Computed values

RPBE on r2SCAN geometries run on intermetallic Al3Sc in Pm-3m, Nb substitutional on Sc (NbSc) (remark: not checked against measurements) finished: Nb impurity formation energy, referenced to bulk Nb and bulk Sc = 0.63 eV
RPBE on r2SCAN geometries run on intermetallic CuAl2 in I4/mcm, Pt substitutional on Cu (PtCu), rich limits from the elemental reference phases or the onset of spontaneous vacancy formation, neglecting secondary compound phases (remark: not checked against measurements) finished: Pt impurity formation energy in the Cu-rich limit, referenced to bulk Pt = -1.70 eV, Pt impurity formation energy in the Al-rich limit, referenced to bulk Pt = -2.15 eV
PBEsol on r2SCAN geometries run on Ir_i in amorphous SiO2, +3 charge state, Fermi level at the middle of the gap, averaged over supercells using the most stable site in each (remark: not checked against measurements; a learned potential made the glass) finished: solution energy relative to bulk Ir = 11.30 eV, solution energy referenced to the isolated Ir atom = 2.92 eV
RPBE on rescaled r2SCAN geometries run on TaN (tantalum nitride) in P-62m, bound O–vacancy pair, with the vacancy on the Ta site,, energetically preferred Ta site, 3 Ta and 6 N around O, vacancy creation energy counted, O supplied by H2O giving off H2, removed Ta transferred to its elemental reservoir (remark: not checked against measurements) finished: heat of solution without zero-point correction = 2.87 eV, energy of solution corrected for zero-point vibrations using r2SCAN frequencies = 2.69 eV
HSE06 on r2SCAN geometries run on Ir_i in amorphous Al2O3, -1 charge state, Fermi level at the middle of the gap, averaged over supercells using the most stable site in each (remark: not checked against measurements; a learned potential made the glass) finished: solution energy referenced to the isolated Ir atom = -1.53 eV
r2SCAN+rVV10 run on hydrogenated amorphous silicon carbonitride (SiCN:H) with 21% H (modelled as Si46N32C26H28), one NO molecule, at one cell's lowest site, centred 2.27 Å from the nearest atom of the undisturbed glass, closest contact N to H 2.18 Å (remark: not checked against measurements; the glass is a bond-switching model; the search can miss sites where the gas takes an electron or reacts; for the intact gas, which may also react with the glass; the gas is partly an ion, which semilocal DFT favours; another electronic state may be lower) finished: E_sol (vs. free gas, < 0 if bound) = -0.55 eV, zero-point energy correction to the solution energy = 0.00 eV
r²SCAN run on Mo_i in amorphous SiO2, +2 charge state, Fermi level at the middle of the gap, averaged over supercells using the most stable site in each (remark: not checked against measurements; a learned potential made the glass) finished: solution energy relative to bulk Mo = 5.08 eV, solution energy referenced to the isolated Mo atom = -0.54 eV
r2SCAN+rVV10 on r2SCAN geometries run on extra Cu atom in organosilicate glass (SiCOH) with one methyl group to each Si, +1 charge state, Fermi level at the middle of the gap, averaged over supercells using the most stable site in each (remark: not checked against measurements; the glass is a bond-switching model) finished: solution energy relative to bulk Cu = 2.30 eV, solution energy referenced to the isolated Cu atom = -1.84 eV
r2SCAN+rVV10 on rescaled r2SCAN geometries run on TaC (tantalum carbide) in Fm-3m, N interstitial (N_i), energetically preferred site, N with 1 neighboring C, referenced to N2 gas (remark: not checked against measurements) finished: heat of solution without zero-point correction = 3.81 eV, energy of solution corrected for zero-point vibrations using r2SCAN frequencies = 3.87 eV
r2SCAN+rVV10 run on hydrogenated amorphous silicon nitride (SiN:H) with 20% H (modelled as Si44N62H26), one Xe atom, at one cell's lowest site, centred 3.12 Å from the nearest atom of the undisturbed glass, closest contact Xe to H 3.12 Å (remark: not checked against measurements; the glass is a bond-switching model) finished: E_sol (vs. free gas, < 0 if bound) = -0.50 eV, zero-point energy correction to the solution energy = 0.01 eV
r2SCAN on r2SCAN+rVV10 geometries run on amorphous SiOCN with 11 at.% H (Si40O40N18C10H14 model), one H2O molecule, min.-energy site, 1 cell, d(center–nearest atom) = 1.97 Å in pristine glass, min. contact d(H···O) = 1.88 Å (remark: not checked against measurements; the glass is a bond-switching model; for the intact gas, which may also react with the glass) finished: E_sol (vs. free gas, < 0 if bound) = -0.63 eV
RPBE on r2SCAN geometries run on Ta2N (tantalum nitride) in P-31m, Mn substitutional on Ta (MnTa), rich limits from the elemental reference phases or the onset of spontaneous vacancy formation, neglecting secondary compound phases (remark: not checked against measurements) finished: Mn impurity formation energy in the Ta-rich limit, referenced to bulk Mn = 1.36 eV, Mn impurity formation energy in the N-rich limit, referenced to bulk Mn = 0.19 eV